First-principles data

Q: What does DFT (r2SCAN) give for Mn3HgTe4 in P1 ([010] axis strained uniaxially by -3%)?
A: The highest Γ-point phonon frequency of the simulation cell is 193.3 cm-1, the largest local spin magnetic moment μ_spin is 4.487 μ_B, the E_strained − E_unstrained is 4.546 meV per atom and the tension-positive uniaxial stress is -1.467 GPa.

Q: What does hybrid DFT (HSE06) give for NbNiGa in F-43m?
A: The highest Γ-point phonon frequency of the simulation cell is 271.8 cm-1.

Q: What does rVV10 give for Bi2OSeCl2 in Cm (remark: doubtful: the result may have an error that comes from the set-up or the analysis)?
A: The highest Γ-point phonon frequency of the simulation cell is 379.1 cm-1.

Task: estimate the DFT (LDA) result for GaBiTeSe in Cm.
Answer: highest Γ-point phonon frequency of the simulation cell 136.0 cm-1

Q: What does DFT-PBEsol give for HgCd2TeSe2 in Cm?
A: The highest Γ-point phonon frequency of the simulation cell is 185.1 cm-1.

Task: estimate the DFT (r2SCAN) result for ZnWO4 in I41/a.
Answer: highest Γ-point phonon frequency of the simulation cell 899.6 cm-1

Q: What does MACE-MPA-0+D3(BJ) (machine-learned potential) give for C4BiSbO6 in Cm?
A: The highest Γ-point phonon frequency of the simulation cell is 1732 cm-1 and the mixing energy relative to C2BiO3 and C2SbO3 in the C2/m structure is 6.541 meV per atom.

Q: What does PET-MAD-S 1.6 (machine-learned potential) give for AgTlInAlF6 in F-43m?
A: The highest Γ-point phonon frequency of the simulation cell is 561.1 cm-1.